formula; space group; system; method; remark; result
fluorosilicate glass (SiOF) with 7% F (modelled as Si36F8O68); -; reaction Si-F + HCl → Si-Cl + HF of one molecule with one Si-F bond, at one 1.58 Å bond picked as typical, with the attacked Si bonded to F at 1.58, O at 1.60, O at 1.60 and O at 1.63 Å, and the leaving F to 1 Si, with the molecule beside it, before it reacts; r2SCAN+rVV10; the glass is a bond-switching model; "distance from the attacked Si to the leaving F 1.59 Å; distance from the attacked Si to the molecule's Cl 4.12 Å; distance from the molecule's Cl to the transferred H 1.29 Å; distance from the leaving F to the transferred H 1.77 Å"
gaseous HfCpBr2⁻; -; singlet, anion of: dibromo(cyclopentadienyl)hafnium; ωB97X-D3(BJ); a ground state's spin is unsure; "shortest Hf-C distance (center to ligand) 2.295 Å; longest Hf-C distance (center to ligand) 2.533 Å; shortest Hf-Br distance (center to ligand) 2.569 Å; longest Hf-Br distance (center to ligand) 2.579 Å; Br-Hf-Br angle 116 degrees; smallest Br-Hf-Cp angle 116 degrees"
the sublimation Cu4(C3H9O3P)4(O2CCF3)4(s) → Cu4(C3H9O3P)4(O2CCF3)4(g) (C3H9O3P has SMILES COP(OC)OC); -; molecular crystal, space group P-1, 2 formula units per primitive cell, an ordered model of a disordered crystal; rev-vdW-DF2; "this method missed its lab check on differences between like compounds; this functional's sublimation energies depend on the pseudopotentials"; "static sublimation energy (no vibrations) 227.3 kJ/mol; sublimation enthalpy at 298 K 220.5 kJ/mol; energy to separate the crystal into unrelaxed molecules 268.1 kJ/mol; energy change of a free molecule on relaxing from its shape in the crystal -40.8 kJ/mol"
Si–O bond cleavage by aqueous NH₂O⁻ in the low-k organosilicate cluster model Si(CH₃)(OH)₂-OSiH₃; -; microsolvated by 3 extra waters, 1 mol/L etchant, associative route; ωB97M-V/SMD//B3LYP-D4; this method missed its lab check; "electronic energy of the reactant complex relative to the separated reactants -87.5 kJ/mol; electronic energy of the first transition state relative to the separated reactants (Si-O forms) -49.5 kJ/mol; electronic energy of the intermediate relative to the separated reactants (adduct) -63.5 kJ/mol; electronic energy of the second transition state relative to the separated reactants (Si-O breaks) -41.2 kJ/mol; electronic energy of the product complex relative to the separated reactants -78.2 kJ/mol"
anatase TiO2 with 2 La for Ti and 1 Mo for Ti in 8 formula units; -; lowest arrangement found, stress-free, space group P1, the ideal anatase cell's axes a ≤ b; LDA; "the same calculation in PBEsol on the r2SCAN+rVV10 structure missed its lab check; the anatase cell is probably only metastable; the anatase cell is partly reconstructed"; "optical permittivity along a 5.48; optical permittivity along b 5.89; optical permittivity along c 5.16"
the gas-phase reaction GeH3(NMe2) → GeH2 + HNMe2; -; -; transition-state theory on ωB97M(2)//PBE0-D3(BJ); not checked against measurements; "log10 of the high-pressure rate constant in s⁻¹ (200 °C) -11.3; log10 of the high-pressure rate constant in s⁻¹ (300 °C) -7.0; log10 of the high-pressure rate constant in s⁻¹ (400 °C) -4.0"
In-Ga-Zn oxide (amorphous, 1:4:1 metal atomic ratio); -; "O atom (neighbours Ga at 1.81 Å (which has 4 O), Ga at 1.84 Å (4 O), Ga at 2.27 Å (4 O); 2.72 Å from the defect) at an O vacancy holding one H (charge 0; as H on metal; the missing O was bonded to 2 Ga and 1 Zn; nearest metals Ga at 1.8 Å, Ga at 2.0 Å, Zn at 2.1 Å, Ga at 2.9 Å and Ga at 3.6 Å)"; HSE06 on r2SCAN geometries; "a learned potential made the glass; it may ionize in a larger cell; this form is never the stable one in HSE06"; "net s spin on the atom (in its PAW sphere) 0.015 electrons; net p spin on the atom (in its PAW sphere) 0.032 electrons"
N inserted interstitially at a Σ3 symmetric tilt grain boundary in BCC Mo (boundary plane (111), tilt axis [1-10]); -; one N atom per 0.17 nm² of GB area, tension normal to the GB at 0 K, lateral lattice parameters fixed, 30-site bicrystal, minimum width 4.5 Å, GB spacing 14 Å, strain relative to the length of the clean bicrystal; r²SCAN; not fully relaxed; "radius of the largest void, to the nearest nucleus (at 21% strain) 2.6 Å; largest lateral slip between neighbouring atoms (at 21% strain) 1.6 Å"
reaction ZrCl4* → ZrCl3* + Cl* on Si-terminated ZrSi2(021) (axes c < a < b); -; -; r2SCAN+rVV10//rev-vdW-DF2; "the same calculation in rev-vdW-DF2 missed its lab check; the barrier may be too low, as DFT didn't follow the whole path"; "activation barrier from the adsorbed reactant 0.05 eV; energy of the transition state relative to the gas-phase reactant -1.59 eV"
the gas-phase ion-pair formation e⁻ + SiMe3I → SiMe2I⁺ + CH3⁻ + e⁻; -; -; r2SCAN-D4//ωB97X-D3(BJ); not checked against measurements; thermochemical threshold energy at 0 K 10.39 eV
gas-phase dissociative electron attachment e⁻ + BMe(OMe)2 → B(OMe)2⁻ + CH3; -; -; B2GP-PLYP-D3(BJ)//ωB97X-D3(BJ); not checked against measurements; thermochemical threshold energy at 0 K 4.06 eV
monoclinic HfO2; P21/c; F on O's site next to a vacancy of O, charge -2, spin 1/2, on the O site with 4 Hf at a mean 2.20 Å and the O site with 3 Hf at a mean 2.08 Å, about C1 symmetry, nucleus: Hf with 7 O at 2.06 to 2.23 Å, 3.95 Å from the atom with the most spin; r2SCAN on HSE06 geometries; "hardly checked against measurements for such a metal; the orbital term is left out, and may be large; the isotropic part lacks core polarization"; "isotropic ¹⁷⁷Hf hyperfine coupling a 19.0 MHz; axial ¹⁷⁷Hf hyperfine coupling b (A∥ = a + 2b) -0.79 MHz"